LiMg2Hg (Fm-3m), on the lattice of LiMg2Tl by PBE => density of states N(E) averaged over approximately EF ± 0.2 eV 0.270 states/eV per atom, average vF 10.96 10⁵ m/s
BaCl2 (Pnma) by PBEsol (remark: doubtful) => hole effective mass (harmonic mean over directions) 1.099 m_e
Al2TaNbO8 (C2/m) by MACE-MPA-0 (machine-learned potential) => volume per atom 10.7 A^3/atom
LaLuAl2O6 (Pmma), Pmma order with 67% unlike pairs by TPSS => computed energy gap 4.32 eV